1. K4OBr2 in I4/mmm: DFT-PBEsol formation energy from the elements -1.53 eV/atom
2. Sr2Ag6In in No. 164: PET-MAD-S 1.6 (machine-learned potential) formation energy from the elements -0.22 eV/atom
3. Ba4SrCa2 in No. 166: DFT (r2SCAN) formation energy from the elements 0.01 eV/atom
4. RbIn3 in No. 119: hybrid DFT (HSE06) (remark: doubtful: it includes the strain energy of another functional's geometry) formation energy from the elements -0.17 eV/atom
5. Ag7AuCuSn2 in Cm: WC (remark: doubtful: it includes the strain energy of another functional's geometry) formation energy from the elements -0.01 eV/atom
6. Sb3AsSe8 in No. 8: PET-MAD-S 1.6+D3(BJ) (machine-learned potential) formation energy from the elements -0.19 eV/atom
7. AgCuSn in No. 139: DFT (r2SCAN) (remark: doubtful: it includes the strain energy of another functional's geometry) formation energy from the elements 0.09 eV/atom
8. Ni2SnSb in No. 59: MS1 (remark: doubtful: it includes the strain energy of another functional's geometry) formation energy from the elements -0.34 eV/atom
9. Ga4N3P in No. 6: DFT-PBEsol formation energy from the elements -0.38 eV/atom
10. Co3Rh2NiAl6 in No. 71: DFT-PBEsol formation energy from the elements -0.75 eV/atom
11. HfWS4 in No. 4: DFT-PBEsol formation energy from the elements -0.89 eV/atom
12. TaRuAu in No. 107: PET-OMAD-S (machine-learned potential) formation energy from the elements -0.18 eV/atom
13. Ti2Ru4PtAl3 in No. 160: PET-OMat-S (machine-learned potential) formation energy from the elements -0.85 eV/atom
14. CsPdCl3 in Ibam: hybrid DFT (HSE06) formation energy from the elements -1.32 eV/atom
15. Sn4Te5 in No. 164: DFT (LDA) formation energy from the elements -0.24 eV/atom
16. Y3TiO6 in No. 146: MACE-MPA-0 (machine-learned potential) formation energy from the elements -3.45 eV/atom
17. ZrFe4Si2 in No. 136: DFT (LDA) (remark: doubtful: it includes the strain energy of another functional's geometry) formation energy from the elements -0.54 eV/atom
18. LaGaTeSe in No. 6: DFT (r2SCAN) formation energy from the elements -1.39 eV/atom
19. BaCuGa2 in Cmcm: DFT-PBEsol formation energy from the elements -0.38 eV/atom
20. Ag2CdSiS4 in Pmn21: PBEsol+D3(BJ) (remark: doubtful: it includes the strain energy of another functional's geometry) formation energy from the elements -0.48 eV/atom
21. Ba8AuIn2 in No. 12: hybrid DFT (HSE06) (remark: doubtful: it includes the strain energy of another functional's geometry) formation energy from the elements -0.32 eV/atom
22. MgNb2Ir2 in No. 127: DFT (r2SCAN) formation energy from the elements -0.46 eV/atom
23. SrCu2Se2 in P-3m1: WC (remark: doubtful: it includes the strain energy of another functional's geometry) formation energy from the elements -0.83 eV/atom
24. ordered WTe0.75S1.25 in No. 8: r²SCAN+rVV10 formation energy from the elements -0.62 eV/atom